First-principles data

dissociation of adsorbed MoO2I2 into adsorbed MoO2I and I on CH3-precovered Mo(110) (7.1 CH3 per nm²), 1.12 nm² cell by rev-vdW-DF2 (remark: the barrier may be too high, as the path starts above the reactants' lowest state; the saddle has no imaginary mode on a rigid slab; DFT didn't follow the whole path) → Mo–I distance in the transition state, breaking bond 3.05 angstrom, net Bader charge of the adsorbate at the transition state -1.90 e, change in forward activation energy on including zero-point energy 0.00 eV